| formula | space group | theory | remark | energy of formation [eV/atom] |
|---|---|---|---|---|
| Te4O4SeS3 | Cm | MACE-MPA-0+D3(BJ) (machine-learned potential) | - | -0.58 |
| AgAs2 | P2_1/c, no. 14 | hybrid DFT (HSE06) | doubtful: it includes the strain energy of another functional's geometry | -0.01 |
| Al4Co4Rh2Ru2TaTi3 | Fmm2, no. 42 | SCAN+rVV10 | doubtful: it includes the strain energy of another functional's geometry | -0.81 |
| Sr2ZnPAs | P21/m | SOGGA | doubtful: it includes the strain energy of another functional's geometry | -0.83 |